Simulation summary

With PET-OMat-S (machine-learned potential), we obtain for Zr6CN4O in C2 ((001) plane strained biaxially by -1.5%) a V/N of 12.1 A^3/atom.
With GGA-PBEsol, we obtain for Mg2SrF6 in C2/m a V/N of 14.2 A^3/atom.
With GGA-PBEsol, we obtain for MgMnSn in P4/nmm (spins alternating (100) planes) a V/N of 19.4 A^3/atom.
With MACE-MPA-0 (machine-learned potential), we obtain for Fe3Co13 in Amm2 a V/N of 11.2 A^3/atom.